Calculated properties

| crystal | symmetry | theory | bulk modulus B0 [GPa] |
|---|---|---|---|
| InNiLa2C | P4/mmm, no. 123 | HSE06 | 81 |